DFT results

| formula | symmetry | functional | remark | mixing energy relative to ScS and YS in the Fm-3m structure [meV per atom] |
|---|---|---|---|---|
| YSc3S4 | Pm-3m | LDA | doubtful: it includes the strain energy of another functional's geometry | 38.03 |